Simulation summary

Within BLYP, CsLiCdO2 (C2/m) is found to have a mean electron effective mass of 0.34 electron masses.
Al substituting for Zn (site 3 of 3) in HgZn3Te4 (R3m) (16.7% Al) was studied in r2SCAN, where its lattice constant a equals 4.421 Å, its lattice constant c equals 43.82 Å, its mean distance from the doped site to its 4 nearest neighbours equals 2.695 Å and its change in volume per atom equals 2.293 %.
The (1 1 0) face of tetragonal Fe₃Mn (P4/mmm, tetragonal) (5.9 Å thick layer) was studied in PBEsol (remark: doubtful: the cells may be in different spin or electronic states, so their differences needn't come from the stated change), where its work function equals 4.96 eV.
The (110) surface of RuRhAlSi (F-43m) (4.2 Å film) was studied in PET-MAD-S 1.6 (machine-learned potential), where its surface energy equals 2.06 J/m².
rhombohedral Hf₂Mg₃ (R3̄m, rhombohedral) was studied in MS0, where its density of states within about 0.2 eV of the Fermi level equals 0.516 states/eV per atom.
tetragonal RhIrW₂ (P4/mmm, tetragonal) was studied in HSE06, where its computed band gap equals 0.00 eV.
Within r2SCAN+D3(BJ), a sheet of monoclinic Pt₃Hf₂S₇Se₃ (Cm, monoclinic) (1 ML) is found to have a cleavage energy of 0.35 J/m².
Within HSE06, Re substituting for Nb (5-fold site) in γ-Nb4N3 (I4/mmm) (1 in 20) is found to have a substitution energy of 2.86 eV.
Neutral V_Si (site 3 of 3) in tetragonal ZnNi₃La₂Si₄ (P4̄m2, tetragonal) (30-atom cell, chemical potentials of the pure elements) was studied in MACE-MPA-0 (machine-learned potential), where its formation energy equals 2.00 eV.
The (101̄0) face of hexagonal MnScGe (P6̄2m, hexagonal) (16.9 Å thick layer) was studied in r2SCAN, where its density of states within about 0.2 eV of the Fermi level equals 0.614 states/eV per atom, its spin polarisation near the Fermi level equals -37.55 % and its largest spin moment on one atom equals 4.102 μB.
Co_Pd (site 1 of 2) in TiAl3-type InPd₃ (site fraction 1/24) was studied in r2SCAN, where its density of states within about 0.4 eV of the Fermi level equals 0.445 states/eV per atom, its spin polarisation near the Fermi level equals -10.02 %, its net spin moment of the cell equals 2.142 μB and its largest spin moment on one atom equals 2.107 μB.
Hf_Sc in NiAs-type scandium monotelluride (site fraction 1/24) was studied in MACE-MPA-0 (machine-learned potential), where its substitution energy equals 1.42 eV.
Within HSE06+D3, monoclinic PtTiZr₂S₈ (P2/m, monoclinic) is found to have an onset of strong absorption (10 per μm) of 1.895 eV, a reflectance at 589 nm of 32.39 %, a refractive index at 589 nm of 3.477, an extinction coefficient at 589 nm of 0.727, a refractive index at 193 nm of 2.168 and an extinction coefficient at 193 nm of 1.395.
Within PBEsol+SOC, Ta_Pt in pyrite platinum dinitride (site fraction 1/8) (remark: doubtful: the moment doesn't fit the electron count, so bands are partly filled on this k-mesh) is found to have a net spin moment of the cell of 0.891 μB, a largest spin moment on one atom of 0.487 μB and a largest orbital moment on one atom, in size of 0.114 μB.
Within PBEsol, tetragonal IrCr₅ (P4/mmm, tetragonal) (remark: doubtful) is found to have a largest spin moment on one atom of 0.000 μB and a spin polarisation near the Fermi level of 1.95 %.
Within r2SCAN, S substituting for Cr in K2Cr2O7 (C2/c) (1 in 8) is found to have a substitution energy of 1.10 eV.
The (0 0 1) face of monoclinic FeSc₄Te (C2/c, monoclinic) (5.1 Å thick layer) was studied in r2SCAN+rVV10, where its density of states within about 0.2 eV of the Fermi level equals 1.065 states/eV per atom.
Within OFR2, Nb substituting for Zr in Hf2ZrC2 (R-3m) (1 in 7) is found to have a density of states within about 0.4 eV of the Fermi level of 0.486 states/eV per atom.
A neutral Mg interstitial in MgZn3W4O16 (P2) (24-atom cell) was studied in LDA, where its net spin moment of the cell equals 0.000 μB and its largest spin moment on one atom equals 0.000 μB.
The (0 0 1) face of orthorhombic mercuric selenide (Pmmn, orthorhombic) (6.4 Å thick layer) was studied in PBEsol, where its mean distance to the nearest neighbour equals 2.508 Å, its distance between the film's outermost nuclei equals 3.530 Å and its shortest distance between two atoms equals 2.489 Å.
Measurements on bulk Bi2BaO6 (P-31m) find an optical gap of 2.6 eV (diffuse reflectance). Within HSE06, the (112̄0) face of trigonal Bi₂BaO₆ (P3̄1m, trigonal) (5.6 Å thick layer) is found to have a computed smallest direct gap of 2.900 eV.
Within r2SCAN-L, a neutral O interstitial in RaB2PbO6 (R-3) (40-atom cell) is found to have a net spin moment of the cell of 2 μB and a largest spin moment on one atom of 0.845 μB.
Within optB88-vdW, hexagonal Al₃CuMg₃Ge₂ (P6̄2m, hexagonal) is found to have a volume of 18.3 Å³ per atom.
Within r2SCAN+rVV10, orthorhombic FeSr₄SbO₈ (Cmmm, orthorhombic) (remark: not the ground state) is found to have a computed widest gap near the Fermi level of 1.221 eV and a computed gap between filled and empty levels of 1.221 eV.